First-principles data

Crystal, Case, Method, Remark, Result
NH4⁺-assisted Si–Ge cleavage by aqueous HF2⁻ in the Si(GeH3)3-GeH3 model of SiGe, "associative alternative to the most favorable pathway found, 1 M etchant as a preformed complex, 3 added explicit waters", ωB97M-V/SMD//B3LYP-D4, this method missed its lab check; ωB97M-V's barriers for Ge and SiGe are far above those from measured etch rates, Gibbs energy barrier at 25 °C (largest rise from the reactants or any minimum reached first) 109.8 kJ/mol
aqueous GeH3-H + NH2O⁻ reaction (Ge-H bond broken), "3 additional explicit water molecules, 1 M etchant, direct pathway without an adduct, not the lowest path found", r2SCAN-D4/SMD//B3LYP-D4, this method missed its lab check; ωB97M-V's barriers for Ge and SiGe are far above those from measured etch rates, Gibbs energy barrier at 25 °C (largest rise from the reactants or any minimum reached first) 119.8 kJ/mol
H3PO4-promoted Si–O bond cleavage by water in the tin silicate cluster Si(OH)3-OSn(OH)3 in aqueous solution, "3 extra explicit H2O, [etchant] = 1 M, associative pathway", LC-ωPBE-D3(BJ)/SMD//B3LYP-D4, "this method missed its lab check; the metal has fewer neighbors than in many solids, so may react far more easily than its film; the metal may hold too few waters; forms with a further bridge, which can be much lower, were left out", "Gibbs energy barrier at 25 °C (largest rise from the reactants or any minimum reached first) 75.3 kJ/mol; log10 of the Eyring rate per bond in s⁻¹ (25 °C, 1 mol/L of etchant) -0.4"
neutral aqueous hydrolysis of Ge(OH)3–OGe(OH)3 (a cluster mimicking GeO2) at the Ge–O bond, "neat H₂O, 6 added explicit H₂O, associative route other than the lowest-lying one located", ωB97M-V/C-PCM//B3LYP-D4, this method missed its lab check, Gibbs energy barrier at 25 °C (largest rise from the reactants or any minimum reached first) 46.9 kJ/mol
aqueous-phase F⁻ attack that cleaves the Si–N bond of the SiN_x model cluster SiF3-NHSiH3, "2 extra explicit H2O, [etchant] = 1 M, associative pathway", r2SCAN-D4/SMD//B3LYP-D4, this method missed its lab check; ωB97M-V's Si-N barriers are far below those from measured etch rates, "Gibbs energy barrier at 25 °C (largest rise from the reactants or any minimum reached first) 37.4 kJ/mol; log10 of the Eyring rate per bond in s⁻¹ (25 °C, 1 mol/L of etchant) 6.2"
aqueous Si-Br bond hydrolysis in the halogen-etched Si model cluster Si(SiH3)3-Br, "1 additional explicit water molecule(s), neat water, associative pathway", r2SCAN-D4/SMD//B3LYP-D4, "this method missed its lab check; rough, as its top isn't a saddle", "Gibbs energy barrier at 25 °C (largest rise from the reactants or any minimum reached first) 64.3 kJ/mol; log10 of the Eyring rate per bond in s⁻¹ (25 °C, in pure water) 1.5"
NH3-assisted hydrolysis of the Si–Ge bond in the SiGe cluster model SiH2(OH)-GeH3 in aqueous solution, "3 extra explicit H2O, [etchant] = 1 M, associative pathway", ωB97M-V/C-PCM//B3LYP-D4, this method missed its lab check; ωB97M-V's barriers for Ge and SiGe are far above those from measured etch rates, "Gibbs energy barrier at 25 °C (largest rise from the reactants or any minimum reached first) 52.5 kJ/mol; log10 of the Eyring rate per bond in s⁻¹ (25 °C, 1 mol/L of etchant) 3.6"
"breaking of the Si-Sn bond in a cluster model of SiGeSn, SiH2(OH)-SnH3, on reaction with HF2⁻ in the aqueous phase", "3 extra explicit H2O, [etchant] = 1 M, associative pathway", ωB97M-V/C-PCM//B3LYP-D4, "this method missed its lab check; rough, as its top isn't a saddle", "Gibbs energy barrier at 25 °C (largest rise from the reactants or any minimum reached first) 41.6 kJ/mol; log10 of the Eyring rate per bond in s⁻¹ (25 °C, 1 mol/L of etchant) 5.5"
HF2⁻-mediated Si–O bond scission in aqueous Si(OH)3-OAl(OH)2(H2O) (a molecular model of aluminum silicate), "3 extra explicit H2O, [etchant] = 1 M, associative pathway", ωB97M-V/C-PCM//B3LYP-D4, "this method missed its lab check; the metal has fewer neighbors than in many solids, so may react far more easily than its film; the metal may hold too few waters; forms with a further bridge, which can be much lower, were left out", "Gibbs energy barrier at 25 °C (largest rise from the reactants or any minimum reached first) 56.4 kJ/mol; log10 of the Eyring rate per bond in s⁻¹ (25 °C, 1 mol/L of etchant) 2.9"
aqueous cleavage of the Si-O bond of Si(OSi(OH)3)F2-OSi(OH)3 (a cluster model of SiO2) by HF2⁻, "3 extra explicit H2O, [etchant] = 1 M, associative pathway", ωB97M-V/C-PCM//B3LYP-D4, this method missed its lab check, "Gibbs energy barrier at 25 °C (largest rise from the reactants or any minimum reached first) 30.8 kJ/mol; log10 of the Eyring rate per bond in s⁻¹ (25 °C, 1 mol/L of etchant) 7.4"
the aqueous cleavage of the Si-O bond of Si(CH3)(OH)2-OSi(OH)3 (a cluster model of a low-k organosilicate) by HF with HCl, "3 further explicit waters, etchant at 1 mol/L, its parts already together, associative path", ωB97M-V/C-PCM//B3LYP-D4, this method missed its lab check, "Gibbs energy barrier at 25 °C (largest rise from the reactants or any minimum reached first) 42.8 kJ/mol; log10 of the Eyring rate per bond in s⁻¹ (25 °C, 1 mol/L of preassociated etchant) 5.3"
Zn–S bond cleavage in Zn(OH)(H2O)2-SH (a cluster model of ZnS) by HBr in aqueous solution, "alternative to the lowest reaction path found, bond from metal to entering group formed first, 3 extra explicit waters, c(etchant) = 1 mol/L, etchant fragments already together", PBE0-D3(BJ)/SMD//B3LYP-D4, "this method missed its lab check; the metal has fewer neighbors than in many solids, so may react far more easily than its film; the metal may hold too few waters; ωB97M-V's barriers on metals are below measured ones", Gibbs energy barrier at 25 °C (largest rise from the reactants or any minimum reached first) 71.0 kJ/mol
H3PO4-assisted hydrolysis of the Si–Ge bond in the SiGe cluster model Si(OH)3-GeH3 in aqueous solution, "3 extra explicit H2O, [etchant] = 1 M, associative pathway", LC-ωPBE-D3(BJ)/SMD//B3LYP-D4, this method missed its lab check; ωB97M-V's barriers for Ge and SiGe are far above those from measured etch rates, "Gibbs energy barrier at 25 °C (largest rise from the reactants or any minimum reached first) 102.3 kJ/mol; log10 of the Eyring rate per bond in s⁻¹ (25 °C, 1 mol/L of etchant) -5.1"
Nb–O bond cleavage in NbO(OH)2-ONbO(OH)2 (a cluster model of Nb2O5) by H3PO4 in aqueous solution, "3 additional explicit waters, etchant concentration 1 mol/L, via initial coordination of the entering group to the metal", r2SCAN-D4/SMD//B3LYP-D4, "this method missed its lab check; the metal has fewer neighbors than in many solids, so may react far more easily than its film; the metal may hold too few waters; ωB97M-V's barriers on metals are below measured ones; forms with a further bridge, which can be much lower, were left out", "Gibbs energy barrier at 25 °C (largest rise from the reactants or any minimum reached first) 33.0 kJ/mol; log10 of the Eyring rate per bond in s⁻¹ (25 °C, 1 mol/L of etchant) 7.0"
aqueous-phase reaction of F⁻ with Si(SiH3)(OH)2-SiH3 (Si cluster model) that breaks the Si-Si bond, "4 extra explicit H2O, [etchant] = 1 M, associative pathway", ωB97M-V/C-PCM//B3LYP-D4, this method missed its lab check, "Gibbs energy barrier at 25 °C (largest rise from the reactants or any minimum reached first) 35.9 kJ/mol; log10 of the Eyring rate per bond in s⁻¹ (25 °C, 1 mol/L of etchant) 6.5"
wet-etch reaction in which aqueous OH⁻ breaks the Si-Si bond of silicon modeled as a SiH(SiH3)2-SiH3 cluster, "2 extra explicit H2O, [etchant] = 1 M, associative pathway", LC-ωPBE-D3(BJ)/SMD//B3LYP-D4, this method missed its lab check, "Gibbs energy barrier at 25 °C (largest rise from the reactants or any minimum reached first) 66.5 kJ/mol; log10 of the Eyring rate per bond in s⁻¹ (25 °C, 1 mol/L of etchant) 1.1"